Relaxed structures from a DFT study of CF3C(O)2CHC(CF3)O adsorbed on Ir(100)

They can include metastable forms and reference structures, such as a clean host or a free molecule. Learned potentials proposed many of the starting structures, and made any amorphous part.

A slab (C5F6HIr125O3), relaxed in rev-vdW-DF2 with the first 75 atoms held:
140
Lattice="13.643 0 0 0 13.643 0 0 0 25" pbc="T T F"
Ir 0 0 6
Ir 2.729 0 6
Ir 5.457 0 6
Ir 8.186 0 6
Ir 10.914 0 6
Ir 0 2.729 6
Ir 2.729 2.729 6
Ir 5.457 2.729 6
Ir 8.186 2.729 6
Ir 10.914 2.729 6
Ir 0 5.457 6
Ir 2.729 5.457 6
Ir 5.457 5.457 6
Ir 8.186 5.457 6
Ir 10.914 5.457 6
Ir 0 8.186 6
Ir 2.729 8.186 6
Ir 5.457 8.186 6
Ir 8.186 8.186 6
Ir 10.914 8.186 6
Ir 0 10.914 6
Ir 2.729 10.914 6
Ir 5.457 10.914 6
Ir 8.186 10.914 6
Ir 10.914 10.914 6
Ir 1.364 1.364 7.929
Ir 4.093 1.364 7.929
Ir 6.822 1.364 7.929
Ir 9.55 1.364 7.929
Ir 12.279 1.364 7.929
Ir 1.364 4.093 7.929
Ir 4.093 4.093 7.929
Ir 6.822 4.093 7.929
Ir 9.55 4.093 7.929
Ir 12.279 4.093 7.929
Ir 1.364 6.822 7.929
Ir 4.093 6.822 7.929
Ir 6.822 6.822 7.929
Ir 9.55 6.822 7.929
Ir 12.279 6.822 7.929
Ir 1.364 9.55 7.929
Ir 4.093 9.55 7.929
Ir 6.822 9.55 7.929
Ir 9.55 9.55 7.929
Ir 12.279 9.55 7.929
Ir 1.364 12.279 7.929
Ir 4.093 12.279 7.929
Ir 6.822 12.279 7.929
Ir 9.55 12.279 7.929
Ir 12.279 12.279 7.929
Ir 0 0 9.859
Ir 2.729 0 9.859
Ir 5.457 0 9.859
Ir 8.186 0 9.859
Ir 10.914 0 9.859
Ir 0 2.729 9.859
Ir 2.729 2.729 9.859
Ir 5.457 2.729 9.859
Ir 8.186 2.729 9.859
Ir 10.914 2.729 9.859
Ir 0 5.457 9.859
Ir 2.729 5.457 9.859
Ir 5.457 5.457 9.859
Ir 8.186 5.457 9.859
Ir 10.914 5.457 9.859
Ir 0 8.186 9.859
Ir 2.729 8.186 9.859
Ir 5.457 8.186 9.859
Ir 8.186 8.186 9.859
Ir 10.914 8.186 9.859
Ir 0 10.914 9.859
Ir 2.729 10.914 9.859
Ir 5.457 10.914 9.859
Ir 8.186 10.914 9.859
Ir 10.914 10.914 9.859
Ir 1.36 1.363 11.801
Ir 4.1 1.363 11.801
Ir 6.828 1.366 11.803
Ir 9.551 1.367 11.81
Ir 12.271 1.368 11.802
Ir 1.38 4.097 11.827
Ir 4.089 4.09 11.825
Ir 6.809 4.103 11.823
Ir 9.552 4.088 11.802
Ir 12.298 4.106 11.824
Ir 1.36 6.816 11.805
Ir 4.089 6.808 11.8
Ir 6.817 6.827 11.816
Ir 9.553 6.822 11.804
Ir 12.302 6.837 11.842
Ir 1.343 9.547 11.82
Ir 6.811 9.54 11.834
Ir 12.284 9.541 11.831
Ir 4.114 9.568 11.8
Ir 9.545 9.551 11.806
Ir 1.359 12.286 11.797
Ir 4.097 12.286 11.801
Ir 6.823 12.273 11.811
Ir 9.547 12.279 11.806
Ir 12.271 12.278 11.805
Ir 2.729 -0.001 13.624
Ir 8.184 -0.001 13.627
Ir 10.913 0 13.626
Ir 13.641 0.002 13.624
Ir 2.733 2.7 13.621
Ir 5.464 2.706 13.63
Ir 8.189 2.725 13.63
Ir 10.914 2.728 13.63
Ir 13.64 2.707 13.627
Ir 8.206 5.456 13.623
Ir 10.907 5.456 13.627
Ir 2.732 8.241 13.586
Ir 8.192 8.187 13.637
Ir 10.885 8.193 13.636
Ir 2.727 10.942 13.61
Ir 5.451 10.923 13.636
Ir 8.185 10.913 13.631
Ir 10.906 10.918 13.631
Ir 13.64 10.947 13.628
Ir 5.46 13.64 13.628
Ir 2.747 5.409 13.714
Ir 5.553 5.442 13.688
Ir 13.571 5.428 13.697
Ir 5.396 8.155 13.708
Ir 13.634 8.222 13.722
O 1.356 5.748 15.227
O 4.215 5.856 15.262
C 4.182 7.222 15.54
O 0.388 7.829 15.648
C 2.79 7.796 15.605
C 1.461 7.025 15.929
H 2.77 8.735 16.177
F 6.337 7.067 16.6
C 5.091 7.568 16.738
F 5.185 8.912 16.886
C 1.335 6.621 17.435
F 0.114 6.122 17.694
F 2.249 5.684 17.756
F 4.586 7.07 17.888
F 1.532 7.698 18.228

A slab (C5F6HIr125O3), relaxed in rev-vdW-DF2 with the first 75 atoms held:
140
Lattice="13.643 0 0 0 13.643 0 0 0 25" pbc="T T F"
Ir 0 0 6
Ir 2.729 0 6
Ir 5.457 0 6
Ir 8.186 0 6
Ir 10.914 0 6
Ir 0 2.729 6
Ir 2.729 2.729 6
Ir 5.457 2.729 6
Ir 8.186 2.729 6
Ir 10.914 2.729 6
Ir 0 5.457 6
Ir 2.729 5.457 6
Ir 5.457 5.457 6
Ir 8.186 5.457 6
Ir 10.914 5.457 6
Ir 0 8.186 6
Ir 2.729 8.186 6
Ir 5.457 8.186 6
Ir 8.186 8.186 6
Ir 10.914 8.186 6
Ir 0 10.914 6
Ir 2.729 10.914 6
Ir 5.457 10.914 6
Ir 8.186 10.914 6
Ir 10.914 10.914 6
Ir 1.364 1.364 7.929
Ir 4.093 1.364 7.929
Ir 6.822 1.364 7.929
Ir 9.55 1.364 7.929
Ir 12.279 1.364 7.929
Ir 1.364 4.093 7.929
Ir 4.093 4.093 7.929
Ir 6.822 4.093 7.929
Ir 9.55 4.093 7.929
Ir 12.279 4.093 7.929
Ir 1.364 6.822 7.929
Ir 4.093 6.822 7.929
Ir 6.822 6.822 7.929
Ir 9.55 6.822 7.929
Ir 12.279 6.822 7.929
Ir 1.364 9.55 7.929
Ir 4.093 9.55 7.929
Ir 6.822 9.55 7.929
Ir 9.55 9.55 7.929
Ir 12.279 9.55 7.929
Ir 1.364 12.279 7.929
Ir 4.093 12.279 7.929
Ir 6.822 12.279 7.929
Ir 9.55 12.279 7.929
Ir 12.279 12.279 7.929
Ir 0 0 9.859
Ir 2.729 0 9.859
Ir 5.457 0 9.859
Ir 8.186 0 9.859
Ir 10.914 0 9.859
Ir 0 2.729 9.859
Ir 2.729 2.729 9.859
Ir 5.457 2.729 9.859
Ir 8.186 2.729 9.859
Ir 10.914 2.729 9.859
Ir 0 5.457 9.859
Ir 2.729 5.457 9.859
Ir 5.457 5.457 9.859
Ir 8.186 5.457 9.859
Ir 10.914 5.457 9.859
Ir 0 8.186 9.859
Ir 2.729 8.186 9.859
Ir 5.457 8.186 9.859
Ir 8.186 8.186 9.859
Ir 10.914 8.186 9.859
Ir 0 10.914 9.859
Ir 2.729 10.914 9.859
Ir 5.457 10.914 9.859
Ir 8.186 10.914 9.859
Ir 10.914 10.914 9.859
Ir 1.354 1.372 11.794
Ir 4.093 1.363 11.801
Ir 6.831 1.35 11.8
Ir 9.55 1.361 11.808
Ir 12.276 1.366 11.809
Ir 1.378 4.105 11.807
Ir 4.106 4.101 11.835
Ir 6.82 4.098 11.807
Ir 9.556 4.084 11.799
Ir 12.277 4.092 11.802
Ir 1.388 6.835 11.828
Ir 4.095 6.823 11.825
Ir 9.558 6.813 11.799
Ir 12.28 6.826 11.806
Ir 1.362 9.549 11.802
Ir 4.094 9.537 11.836
Ir 6.828 9.541 11.804
Ir 12.28 9.547 11.806
Ir 9.559 9.558 11.794
Ir 1.357 12.284 11.792
Ir 4.09 12.278 11.801
Ir 6.801 12.256 11.831
Ir 9.547 12.282 11.805
Ir 12.273 12.283 11.803
Ir 6.798 6.824 11.856
Ir 0.001 0.002 13.624
Ir 2.719 0.014 13.615
Ir 5.45 0.004 13.625
Ir 10.914 -0.001 13.627
Ir 2.713 2.708 13.616
Ir 5.469 2.691 13.613
Ir 8.194 2.716 13.627
Ir 10.916 2.727 13.627
Ir 13.64 2.731 13.625
Ir 8.22 5.437 13.618
Ir 10.918 5.455 13.623
Ir 13.623 5.459 13.62
Ir 8.237 8.194 13.612
Ir 10.92 8.189 13.624
Ir 13.635 8.195 13.632
Ir 8.202 10.915 13.63
Ir 10.915 10.916 13.624
Ir 13.63 10.92 13.618
Ir 2.677 10.957 13.603
Ir 8.187 13.638 13.631
Ir 2.609 5.449 13.696
Ir 5.562 8.25 13.706
Ir 5.447 10.976 13.693
Ir 5.553 5.309 13.79
Ir 2.704 8.209 13.802
O 3.934 5.377 15.294
O 5.619 6.862 15.271
O 4.963 9.521 15.327
C 3.675 9.126 15.619
C 3.339 7.709 15.75
C 4.37 6.599 15.886
H 2.469 7.516 16.39
F 3.206 11.354 16.427
C 3.021 10.036 16.675
F 1.695 9.807 16.783
C 4.677 6.281 17.381
F 5.541 5.259 17.49
F 3.58 9.783 17.881
F 3.538 5.948 18.029
F 5.21 7.361 17.984

A slab (C5F6HIr125O3), relaxed in rev-vdW-DF2 with the first 75 atoms held:
140
Lattice="13.643 0 0 0 13.643 0 0 0 25" pbc="T T F"
Ir 0 0 6
Ir 2.729 0 6
Ir 5.457 0 6
Ir 8.186 0 6
Ir 10.914 0 6
Ir 0 2.729 6
Ir 2.729 2.729 6
Ir 5.457 2.729 6
Ir 8.186 2.729 6
Ir 10.914 2.729 6
Ir 0 5.457 6
Ir 2.729 5.457 6
Ir 5.457 5.457 6
Ir 8.186 5.457 6
Ir 10.914 5.457 6
Ir 0 8.186 6
Ir 2.729 8.186 6
Ir 5.457 8.186 6
Ir 8.186 8.186 6
Ir 10.914 8.186 6
Ir 0 10.914 6
Ir 2.729 10.914 6
Ir 5.457 10.914 6
Ir 8.186 10.914 6
Ir 10.914 10.914 6
Ir 1.364 1.364 7.929
Ir 4.093 1.364 7.929
Ir 6.822 1.364 7.929
Ir 9.55 1.364 7.929
Ir 12.279 1.364 7.929
Ir 1.364 4.093 7.929
Ir 4.093 4.093 7.929
Ir 6.822 4.093 7.929
Ir 9.55 4.093 7.929
Ir 12.279 4.093 7.929
Ir 1.364 6.822 7.929
Ir 4.093 6.822 7.929
Ir 6.822 6.822 7.929
Ir 9.55 6.822 7.929
Ir 12.279 6.822 7.929
Ir 1.364 9.55 7.929
Ir 4.093 9.55 7.929
Ir 6.822 9.55 7.929
Ir 9.55 9.55 7.929
Ir 12.279 9.55 7.929
Ir 1.364 12.279 7.929
Ir 4.093 12.279 7.929
Ir 6.822 12.279 7.929
Ir 9.55 12.279 7.929
Ir 12.279 12.279 7.929
Ir 0 0 9.859
Ir 2.729 0 9.859
Ir 5.457 0 9.859
Ir 8.186 0 9.859
Ir 10.914 0 9.859
Ir 0 2.729 9.859
Ir 2.729 2.729 9.859
Ir 5.457 2.729 9.859
Ir 8.186 2.729 9.859
Ir 10.914 2.729 9.859
Ir 0 5.457 9.859
Ir 2.729 5.457 9.859
Ir 5.457 5.457 9.859
Ir 8.186 5.457 9.859
Ir 10.914 5.457 9.859
Ir 0 8.186 9.859
Ir 2.729 8.186 9.859
Ir 5.457 8.186 9.859
Ir 8.186 8.186 9.859
Ir 10.914 8.186 9.859
Ir 0 10.914 9.859
Ir 2.729 10.914 9.859
Ir 5.457 10.914 9.859
Ir 8.186 10.914 9.859
Ir 10.914 10.914 9.859
Ir 1.378 1.353 11.795
Ir 4.106 1.382 11.825
Ir 6.832 1.381 11.831
Ir 9.547 1.361 11.836
Ir 12.278 1.356 11.79
Ir 1.369 4.093 11.795
Ir 4.075 4.092 11.809
Ir 6.832 4.089 11.839
Ir 9.543 4.089 11.84
Ir 12.267 4.092 11.795
Ir 1.353 6.832 11.795
Ir 4.079 6.825 11.795
Ir 6.826 6.806 11.822
Ir 9.534 6.813 11.841
Ir 12.25 6.802 11.825
Ir 9.546 9.546 11.806
Ir 12.278 9.541 11.802
Ir 1.359 9.551 11.808
Ir 4.084 9.558 11.799
Ir 6.818 9.555 11.797
Ir 1.368 12.278 11.808
Ir 4.092 12.283 11.807
Ir 6.817 12.274 11.798
Ir 9.552 12.273 11.803
Ir 12.287 12.273 11.794
Ir 0.033 2.721 13.608
Ir 2.712 2.725 13.625
Ir 0.008 5.457 13.622
Ir 2.688 5.47 13.612
Ir 5.367 5.575 13.637
Ir 2.719 8.193 13.627
Ir 5.443 8.222 13.611
Ir 8.175 8.205 13.63
Ir 10.91 8.194 13.629
Ir 13.635 8.185 13.626
Ir 2.726 10.916 13.627
Ir 5.455 10.919 13.622
Ir 8.186 10.912 13.624
Ir 10.917 10.908 13.624
Ir 13.639 10.912 13.623
Ir 0.005 13.639 13.622
Ir 2.729 13.641 13.63
Ir 5.46 13.628 13.628
Ir 8.186 13.605 13.626
Ir 10.933 13.611 13.613
Ir 5.437 2.666 13.698
Ir 11.103 2.703 13.668
Ir 11.002 5.45 13.699
Ir 8.09 2.645 13.825
Ir 8.021 5.506 13.816
O 9.76 2.692 15.161
O 5.611 4.252 15.21
O 9.565 5.083 15.244
C 6.907 4.714 15.538
C 7.803 3.549 15.762
C 9.291 3.854 15.874
H 7.433 2.79 16.466
F 5.633 6.474 16.595
C 6.731 5.7 16.729
F 7.787 6.518 16.887
F 11.338 3.893 17.091
C 9.999 3.823 17.254
F 9.71 2.667 17.891
F 6.58 4.987 17.876
F 9.611 4.842 18.036

A slab (C5F6HIr125O3), relaxed in rev-vdW-DF2 with the first 75 atoms held:
140
Lattice="13.643 0 0 0 13.643 0 0 0 25" pbc="T T F"
Ir 0 0 6
Ir 2.729 0 6
Ir 5.457 0 6
Ir 8.186 0 6
Ir 10.914 0 6
Ir 0 2.729 6
Ir 2.729 2.729 6
Ir 5.457 2.729 6
Ir 8.186 2.729 6
Ir 10.914 2.729 6
Ir 0 5.457 6
Ir 2.729 5.457 6
Ir 5.457 5.457 6
Ir 8.186 5.457 6
Ir 10.914 5.457 6
Ir 0 8.186 6
Ir 2.729 8.186 6
Ir 5.457 8.186 6
Ir 8.186 8.186 6
Ir 10.914 8.186 6
Ir 0 10.914 6
Ir 2.729 10.914 6
Ir 5.457 10.914 6
Ir 8.186 10.914 6
Ir 10.914 10.914 6
Ir 1.364 1.364 7.929
Ir 4.093 1.364 7.929
Ir 6.822 1.364 7.929
Ir 9.55 1.364 7.929
Ir 12.279 1.364 7.929
Ir 1.364 4.093 7.929
Ir 4.093 4.093 7.929
Ir 6.822 4.093 7.929
Ir 9.55 4.093 7.929
Ir 12.279 4.093 7.929
Ir 1.364 6.822 7.929
Ir 4.093 6.822 7.929
Ir 6.822 6.822 7.929
Ir 9.55 6.822 7.929
Ir 12.279 6.822 7.929
Ir 1.364 9.55 7.929
Ir 4.093 9.55 7.929
Ir 6.822 9.55 7.929
Ir 9.55 9.55 7.929
Ir 12.279 9.55 7.929
Ir 1.364 12.279 7.929
Ir 4.093 12.279 7.929
Ir 6.822 12.279 7.929
Ir 9.55 12.279 7.929
Ir 12.279 12.279 7.929
Ir 0 0 9.859
Ir 2.729 0 9.859
Ir 5.457 0 9.859
Ir 8.186 0 9.859
Ir 10.914 0 9.859
Ir 0 2.729 9.859
Ir 2.729 2.729 9.859
Ir 5.457 2.729 9.859
Ir 8.186 2.729 9.859
Ir 10.914 2.729 9.859
Ir 0 5.457 9.859
Ir 2.729 5.457 9.859
Ir 5.457 5.457 9.859
Ir 8.186 5.457 9.859
Ir 10.914 5.457 9.859
Ir 0 8.186 9.859
Ir 2.729 8.186 9.859
Ir 5.457 8.186 9.859
Ir 8.186 8.186 9.859
Ir 10.914 8.186 9.859
Ir 0 10.914 9.859
Ir 2.729 10.914 9.859
Ir 5.457 10.914 9.859
Ir 8.186 10.914 9.859
Ir 10.914 10.914 9.859
Ir 1.365 1.37 11.811
Ir 4.09 1.364 11.806
Ir 6.814 1.365 11.805
Ir 9.545 1.357 11.797
Ir 12.283 1.357 11.801
Ir 1.354 4.103 11.833
Ir 4.088 4.092 11.806
Ir 6.827 4.102 11.831
Ir 9.529 4.096 11.821
Ir 12.3 4.075 11.8
Ir 1.359 6.816 11.816
Ir 4.096 6.821 11.804
Ir 6.845 6.806 11.842
Ir 9.546 6.827 11.805
Ir 12.275 6.835 11.8
Ir 1.352 9.54 11.823
Ir 6.841 9.537 11.824
Ir 9.566 9.546 11.828
Ir 4.095 9.555 11.802
Ir 12.274 9.553 11.825
Ir 1.371 12.277 11.803
Ir 4.094 12.277 11.81
Ir 6.814 12.275 11.802
Ir 9.546 12.28 11.801
Ir 12.286 12.28 11.801
Ir 0.003 0.003 13.628
Ir 2.727 0.001 13.627
Ir 5.456 0 13.626
Ir 10.915 0.001 13.624
Ir 2.727 2.73 13.631
Ir 5.449 2.725 13.631
Ir 8.183 2.696 13.628
Ir 10.913 2.701 13.61
Ir 13.637 2.719 13.636
Ir 5.427 5.45 13.636
Ir 10.918 5.402 13.586
Ir 2.735 5.456 13.637
Ir 2.749 8.187 13.623
Ir 5.449 8.187 13.627
Ir 0.007 10.937 13.63
Ir 2.732 10.918 13.63
Ir 5.457 10.915 13.63
Ir 8.183 10.936 13.627
Ir 10.918 10.943 13.621
Ir 8.184 13.641 13.624
Ir 8.177 5.421 13.722
Ir 13.583 5.487 13.707
Ir 0.095 8.2 13.688
Ir 8.113 8.215 13.697
Ir 10.933 8.234 13.714
O 9.542 7.895 15.227
O 12.401 7.785 15.263
C 12.365 6.42 15.54
O 8.572 5.815 15.648
C 10.973 5.846 15.606
C 9.645 6.619 15.929
H 10.953 4.908 16.18
F 0.877 6.572 16.602
C 13.275 6.07 16.737
F 13.367 4.726 16.88
C 9.52 7.023 17.435
F 8.3 7.524 17.694
F 10.436 7.958 17.756
F 12.77 6.563 17.889
F 9.715 5.946 18.228
